DFT results

Crystal	Space group	Case	Functional	Remark	Average Sn–S bond length [Å]	Average Rh–S bond length [Å]
Sn0.938Rh0.062S	Pnma	random alloy	r²SCAN+rVV10	The cell didn't keep the structure that is given, since its layers have bonded to each other (one Rh-S contact between them has closed from 3.23 to 2.38 Å), so its values are those of a distorted form	2.63	2.46